Within r²SCAN molecular dynamics, a primary Al recoil in aluminum fluoride (α-AlF$_{3}$ (176 atoms, 0 K), recoil from a site with 6 F neighbours, about 3° from [10$\bar{1}$0], 40° from the closest bond, line passing 1.1 Å from the F atom 1.4 Å along the path, one MD trajectory after a 81 eV kick) is found to have a potential energy increase ΔU with respect to the ideal lattice after 36.15 fs of 34.49 eV, a potential energy increase ΔU with respect to the ideal lattice after 53.98 fs of 48.62 eV, a potential energy increase ΔU with respect to the ideal lattice after 80.65 fs of 50.28 eV, a potential energy increase ΔU with respect to the ideal lattice after 121.65 fs of 43.20 eV, a potential energy increase ΔU with respect to the ideal lattice after 182.99 fs of 37.84 eV and a potential energy increase ΔU with respect to the ideal lattice after 269.62 fs of 31.69 eV.
Within RPBE//rev-vdW-DF2, the elementary step CH$_{3}$CH(CH$_{2}$)CH$_{3}$* + * → CH$_{3}$C(CH$_{2}$)CH$_{3}$* + H* on Ni$_{2}$Al$_{3}$(10$\bar{1}$1) with Al termination (remark: not checked against measurements) is found to have a reaction energy with each species adsorbed separately of -0.02 eV.
Within HSE06+rVV10 on r²SCAN+rVV10 geometries, one Cr atom on free-standing pristine graphene, at 4% biaxial tension (remark: not checked against measurements; assumes that the spin changes freely) is found to have a barrier to cross the sheet from its most stable binding site of 6.53 eV.
Within r²SCAN+rVV10, the reaction P-O + HBr → P-Br + H-O of one molecule with one P-O bond in borophosphosilicate glass with a 3:2:14 molar ratio of boron to phosphorus to silicon (model composition Si$_{28}$B$_{6}$P$_{4}$O$_{75}$) (one representative 1.56 Å P–O bond in a 143° P–O–Si linkage, with 4 O ligands on the attacked P and 1 P and 1 Si on the leaving O) (remark: the glass is a bond-switching model; includes a lasting rearrangement of the glass) is found to have a ΔZPE of the pre-reaction complex (vs. free molecule + bare glass) of 0.05 eV.